Th5Ge3 (space group P63/mcm, no. 193) | DFT (r2SCAN) | G: 42 GPa | modulus of elasticity: 108 GPa
Cu2CoO4 (space group Fd-3m, no. 227) | r2SCAN+U | G: 66 GPa | modulus of elasticity: 177 GPa
Bi2ZnO4 (space group C2/m, no. 12) | r2SCAN+rVV10 | G: 33 GPa | modulus of elasticity: 85 GPa
Ta5Mo3 (space group P4/mmm, no. 123) | DFT (r2SCAN) | G: 61 GPa | modulus of elasticity: 168 GPa